DFT results

crystal, theory, remark, electronic reaction energy [eV], reaction free energy with each gas at 1 bar (200 °C) [eV], reaction free energy with each gas at 1 bar (300 °C) [eV], reaction free energy with each gas at 1 bar (400 °C) [eV]
reaction IrH(PF3)4(g) + 23/2 H2(g) → Ir(s) + 4 PH3(g) + 12 HF(g), optB88-vdW//rev-vdW-DF2, "this method missed its lab check, putting depositions too far uphill", 8.15, 5.27, 4.52, 3.79
reaction MoO2Cl2(g) + CH3OH(g) → Mo(s) + CO2(g) + 2 HCl(g) + H2O(g), rev-vdW-DF2, "this method missed its lab check, putting depositions too far uphill", 1.31, -0.01, -0.25, -0.49